DFT results

transition state of the gas-phase protolysis TaH2(CH3O)Cp2 + CH3OH → TaH(CH3O)2Cp2 + H2, on the singlet surface by ωB97X-D3(BJ) => breaking Ta–H bond length 1.95 Å, MBO(Ta–H) for the breaking bond 0.55, breaking H–O bond length 1.25 Å, MBO(H–O) for the breaking bond 0.37, Ta···O separation in the nascent bond 2.16 Å, Mayer bond order of the forming Ta-O bond 0.55